| compound | space group | case | theory | remark | result | experiment |
|---|---|---|---|---|---|---|
| monoclinic Y2O3 | P2_1/m, #11 | (010) plane strained biaxially by +1.5% | PBE | - | mh* (harmonic average over directions) 1.231 mₑ | - |
| monoclinic Al2GaInO6 | Cm, #8 | (001) plane strained biaxially by +0.5% | PBE | - | computed VBM–CBM gap 1.91 eV | - |
| MgCd2ZnS4 | P3m1 | +1.5% biaxial strain in the (0001) plane | PBEsol | - | static εr 9.0 | - |
| tetragonal TaHfC2 | P4/mmm, #123 | - | r2SCAN | - | Debye characteristic temperature from elastic data 585.9 K | - |
| tetragonal GaInPAs | P-4m2, #115 | under biaxial strain of +1.5% in the (001) plane, other dimensions fixed | PET-MAD-S 1.6 (machine-learned potential) | - | elastic strain energy 4.714 meV atom⁻¹; mean in-plane stress σ∥ (positive = tensile) 2.018 GPa | - |
| orthorhombic Si3Ge2Sn | Imm2, #44 | - | PBEsol | - | mean atomic volume 23.2 Å³/atom | - |
| LaMnO3 | Pm-3m | at 6 GPa | LDA | - | density of states within about 0.2 eV of the Fermi energy 0.264 states/eV per atom; spin polarization P close to the Fermi level -27.11 %; highest spin magnetic moment among all atomic sites 2.951 μ_B | LaMnO3 (orthorhombic, Pnma) at ambient pressure: ordered moment = 3.7 μB (for Mn, 4.2 K) |
| monoclinic Ru5W2Ta3 | P2/m, #10 | - | MACE-MPA-0 (machine-learned potential) | - | mean atomic volume 15.6 Å³/atom | - |
| β-Si3N4 | P63/m | -0.75% biaxial strain in the (0001) plane | GFN1-xTB (tight binding) | - | mh* (harmonic average over directions) 1.666 mₑ; elastic strain energy 1.635 meV atom⁻¹; mean in-plane stress σ∥ (positive = tensile) -3.111 GPa | - |
| TaMoS4 | C2/m | +1.5% uniaxial strain along [010] | optB88-vdW | doubtful | density of states within about 0.4 eV of the Fermi energy 0.423 states/eV per atom | - |
| trigonal PtZnSe2 | P-3m1, #164 | - | PBEsol | doubtful: it includes the strain energy of another functional's geometry | heat of formation -0.17 eV/atom | - |
| Y3TlP4 | Pm-3m | - | PET-MAD-S 1.6 (machine-learned potential) | - | lowest q = 0 optical phonon frequency ν_opt (minus sign if imaginary) 24.21 cm⁻¹ | - |